Calculated properties

## InBi (P4/nmm), (100) surface, 7.3 Å film
PBEsol results
remark: doubtful
density of states within about 0.2 eV of the Fermi level: 0.489 states/eV per atom